First-principles data

Compound  Case  Functional  Remark  log D (base 10, D in cm²/s) for the +1 charge state at 100 °C  log D (base 10, D in cm²/s) for the +1 charge state at 200 °C  log D (base 10, D in cm²/s) for the +1 charge state at 300 °C  log D (base 10, D in cm²/s) for the +1 charge state at 400 °C
H interstitial in amorphous InGaZnO4  mean value over samples  HSE06 (relaxed in HSE06) + transition-state theory with r²SCAN prefactors  a learned potential made the glass; the activation energy is too high, to judge by measurements  -19.0  -15.2  -12.8  -11.1